{"formula": "Sr₂MoAlO₆", "sg": "No. 225", "xc": "HSE06", "largest local magnetic moment (spin contribution) [μ_B]": 0.817}
{"formula": "Sb₃AsSe₆", "sg": "No. 11", "xc": "PET-OMat-S+D3(BJ) (machine-learned potential)", "remark": "without LO-TO splitting", "highest Γ-point phonon frequency [1/cm]": 239}
{"formula": "Ti2PtCuAl2", "sg": "P-6m2", "xc": "PBEsol", "lowest optical-branch frequency at the BZ center (negative for an imaginary mode) [1/cm]": 81.19}
{"formula": "Ti₄TaRu₃Cu₂", "sg": "No. 160", "xc": "PET-OMAD-S (machine-learned potential)", "mean atomic volume [Å3/atom]": 14.4}